DFT results

Task: estimate the RPBE//rev-vdW-DF2 result for the reaction SiClCH2CHCH2* → SiCH2CHCH2* + Cl* on Ni/Si-terminated NiSi(111) (remark: not checked against measurements; the surface itself rearranges; a pose that displaces a surface atom is lower).
Answer: reaction energy (each species adsorbed separately) -0.20 eV